formula & system & functional & remark & result \\
\hline
aqueous cleavage of the Ti-N bond of Ti(OOH)(OH)2-NHTi(OH)3 (a cluster model of titanium nitride in peroxide) by OH⁻ & 3 further explicit waters, etchant at 1 mol/L, hydrolysis & ωB97M-V/SMD//B3LYP-D4 & this method missed its lab check; the metal has fewer neighbors than in many solids, so may react far more easily than its film; the metal may hold too few waters; ωB97M-V's barriers on metals are below measured ones; forms with a further bridge, which can be much lower, were left out & gas-phase electronic component of the free-energy barrier at 25 °C 16.4 kJ/mol; ZPE contribution to ΔG‡ at 25 °C -12.5 kJ/mol; thermal enthalpy correction to ΔG‡ (excluding ZPE) at 25 °C 1.8 kJ/mol; entropic contribution (−TΔS‡) to the Gibbs free energy of activation at 25 °C -5.2 kJ/mol \\
the aqueous cleavage of the Si-O bond of SiF3-OSi(OH)3 (a cluster model of SiO2) by water & 6 further explicit waters, in pure water, associative path & ωB97M-V/SMD//B3LYP-D4 & this method missed its lab check & gas-phase electronic component of the free-energy barrier at 25 °C 73.1 kJ/mol; continuum solvation component of the Gibbs free energy barrier at 25 °C -34.0 kJ/mol; ZPE contribution to ΔG‡ at 25 °C -9.4 kJ/mol; thermal enthalpy correction to ΔG‡ (excluding ZPE) at 25 °C 0.9 kJ/mol; entropic contribution (−TΔS‡) to the Gibbs free energy of activation at 25 °C -2.3 kJ/mol \\
OH⁻ attack on a SiH(GeH$_3$)(SiH$_3$)-GeH$_3$ cluster representing SiGe with Si–Ge bond rupture in aqueous medium & 3 further explicit waters, etchant at 1 mol/L, associative path & ωB97M-V/SMD//B3LYP-D4 & this method missed its lab check; ωB97M-V's barriers for Ge and SiGe are far above those from measured etch rates & gas-phase electronic component of the free-energy barrier at 25 °C -91.8 kJ/mol; continuum solvation component of the Gibbs free energy barrier at 25 °C 76.2 kJ/mol; ZPE contribution to ΔG‡ at 25 °C 10.9 kJ/mol; thermal enthalpy correction to ΔG‡ (excluding ZPE) at 25 °C -2.3 kJ/mol; entropic contribution (−TΔS‡) to the Gibbs free energy of activation at 25 °C 59.0 kJ/mol \\
reaction of the F⁻ anion with In(NH$_2$)$_2$(NH$_3$)–NHIn(NH$_2$)$_2$(NH$_3$) (model compound for InN) that cleaves the In–N linkage in water & 3 further explicit waters, etchant at 1 mol/L, a path on which the metal first binds the new group & ωB97M-V/SMD//B3LYP-D4 & this method missed its lab check; the metal has fewer neighbors than in many solids, so may react far more easily than its film; the metal may hold too few waters; ωB97M-V's barriers on metals are below measured ones; forms with a further bridge, which can be much lower, were left out & gas-phase electronic component of the free-energy barrier at 25 °C 128.7 kJ/mol; continuum solvation component of the Gibbs free energy barrier at 25 °C -74.4 kJ/mol; ZPE contribution to ΔG‡ at 25 °C -7.7 kJ/mol; thermal enthalpy correction to ΔG‡ (excluding ZPE) at 25 °C 2.4 kJ/mol; entropic contribution (−TΔS‡) to the Gibbs free energy of activation at 25 °C -5.8 kJ/mol \\
Si–H oxidation in SiH(SiH$_3$)$_2$–H (Si cluster model) by H$_2$O$_2$(aq) & 4 further explicit waters, etchant at 1 mol/L, multistep oxidation & ωB97M-V/SMD//B3LYP-D4 & this method missed its lab check & gas-phase electronic component of the free-energy barrier at 25 °C 108.7 kJ/mol; continuum solvation component of the Gibbs free energy barrier at 25 °C -8.3 kJ/mol; ZPE contribution to ΔG‡ at 25 °C -3.8 kJ/mol; thermal enthalpy correction to ΔG‡ (excluding ZPE) at 25 °C 0.8 kJ/mol; entropic contribution (−TΔS‡) to the Gibbs free energy of activation at 25 °C 47.6 kJ/mol \\
the aqueous cleavage of the Si-N bond of SiF3-N(SiH3)2 (a cluster model of silicon nitride) by water & no further explicit waters, etchant at 1 mol/L, associative path & ωB97M-V/SMD//B3LYP-D4 & this method missed its lab check; ωB97M-V's Si-N barriers are far below those from measured etch rates & gas-phase electronic component of the free-energy barrier at 25 °C 98.1 kJ/mol; continuum solvation component of the Gibbs free energy barrier at 25 °C -11.7 kJ/mol; ZPE contribution to ΔG‡ at 25 °C -0.3 kJ/mol; thermal enthalpy correction to ΔG‡ (excluding ZPE) at 25 °C -3.5 kJ/mol; entropic contribution (−TΔS‡) to the Gibbs free energy of activation at 25 °C 31.4 kJ/mol \\
NH$_3$-assisted hydrolysis of the Ge-H bond in GeH(SiH$_3$)$_2$-H, a SiGe cluster model, in water & 3 further explicit waters, etchant at 1 mol/L, direct path with no adduct & ωB97M-V/SMD//B3LYP-D4 & this method missed its lab check; ωB97M-V's barriers for Ge and SiGe are far above those from measured etch rates & gas-phase electronic component of the free-energy barrier at 25 °C 99.2 kJ/mol; continuum solvation component of the Gibbs free energy barrier at 25 °C 5.6 kJ/mol; ZPE contribution to ΔG‡ at 25 °C -8.2 kJ/mol; thermal enthalpy correction to ΔG‡ (excluding ZPE) at 25 °C 1.6 kJ/mol; entropic contribution (−TΔS‡) to the Gibbs free energy of activation at 25 °C 48.3 kJ/mol \\
the aqueous cleavage of the Si-O bond of Si(OSiH3)3-OSiH3 (a cluster model of SiO2) by H3PO4 with H3O⁺ & 3 further explicit waters, etchant at 1 mol/L, its parts already together, associative path & ωB97M-V/SMD//B3LYP-D4 & this method missed its lab check & gas-phase electronic component of the free-energy barrier at 25 °C -24.1 kJ/mol; continuum solvation component of the Gibbs free energy barrier at 25 °C 17.4 kJ/mol; ZPE contribution to ΔG‡ at 25 °C 17.8 kJ/mol; thermal enthalpy correction to ΔG‡ (excluding ZPE) at 25 °C -3.5 kJ/mol; entropic contribution (−TΔS‡) to the Gibbs free energy of activation at 25 °C 73.5 kJ/mol \\
HF$_2$⁻ attack on a Si(OSiH$_3$)F$_2$-OSiH$_3$ cluster representing SiO$_2$ with Si–O bond rupture in aqueous medium & 6 further explicit waters, etchant at 1 mol/L, associative path & ωB97M-V/SMD//B3LYP-D4 & this method missed its lab check & gas-phase electronic component of the free-energy barrier at 25 °C 4.5 kJ/mol; continuum solvation component of the Gibbs free energy barrier at 25 °C -36.9 kJ/mol; ZPE contribution to ΔG‡ at 25 °C 3.8 kJ/mol; thermal enthalpy correction to ΔG‡ (excluding ZPE) at 25 °C -0.5 kJ/mol; entropic contribution (−TΔS‡) to the Gibbs free energy of activation at 25 °C 60.0 kJ/mol \\
Ge–O bond cleavage in GeH$_2$(GeH$_3$)–OH (germanium cluster model) by HF in aqueous solution & 3 further explicit waters, etchant at 1 mol/L, associative path & ωB97M-V/SMD//B3LYP-D4 & this method missed its lab check & gas-phase electronic component of the free-energy barrier at 25 °C 42.0 kJ/mol; continuum solvation component of the Gibbs free energy barrier at 25 °C -28.7 kJ/mol; ZPE contribution to ΔG‡ at 25 °C 0.9 kJ/mol \\
cleavage of the Ti-O bond in TiF$_3$-OSi(OH)$_3$ (a model cluster for Ti silicate) by aqueous HF & 3 further explicit waters, etchant at 1 mol/L, a path on which the metal first binds the new group & ωB97M-V/SMD//B3LYP-D4 & this method missed its lab check; the metal has fewer neighbors than in many solids, so may react far more easily than its film; the metal may hold too few waters; ωB97M-V's barriers on metals are below measured ones; forms with a further bridge, which can be much lower, were left out & gas-phase electronic component of the free-energy barrier at 25 °C 8.9 kJ/mol; continuum solvation component of the Gibbs free energy barrier at 25 °C 27.5 kJ/mol; ZPE contribution to ΔG‡ at 25 °C 0.7 kJ/mol; thermal enthalpy correction to ΔG‡ (excluding ZPE) at 25 °C -3.2 kJ/mol; entropic contribution (−TΔS‡) to the Gibbs free energy of activation at 25 °C 6.8 kJ/mol \\
aqueous cleavage of the Si-O bond of Si(OH)$_2$-O in the ring Si(OH)$_2$O(SiH$_2$O) (a cluster model of strained SiO$_2$) by HF with H$_3$PO$_4$ & 3 further explicit waters, etchant at 1 mol/L, its parts already together, associative path & ωB97M-V/SMD//B3LYP-D4 & this method missed its lab check & gas-phase electronic component of the free-energy barrier at 25 °C -97.6 kJ/mol; continuum solvation component of the Gibbs free energy barrier at 25 °C 63.7 kJ/mol; ZPE contribution to ΔG‡ at 25 °C 1.6 kJ/mol; thermal enthalpy correction to ΔG‡ (excluding ZPE) at 25 °C -0.7 kJ/mol; entropic contribution (−TΔS‡) to the Gibbs free energy of activation at 25 °C 55.4 kJ/mol \\